Computed values

gas-phase reaction HfCl4 + SiH3OSiOSiH3 → Hf(SiCl(OSiH3)2)Cl3, second reactant: a molecular model of a twofold Si, which is a silylene; surface modeled: silica by ωB97X-D3(BJ) (remark: the new group bends back onto the metal, which a surface may not allow) -> ΔZPVE from reactants to products 5.5 kJ/mol